europium scandium niobium oxide (Eu2ScNbO6) (C2/m, No. 12) / r²SCAN / net spin moment: 0.00 μ_B/atom
YNbO4 (Cmcm) / r2SCAN+U / net spin moment: 0.00 μ_B/atom
CuLi4SeO6 (C2/m, No. 12) / r²SCAN / net spin moment: 0.00 μ_B/atom
LiBC2O4F2 (Cmcm, No. 63) / r²SCAN / net spin moment: 0.00 μ_B/atom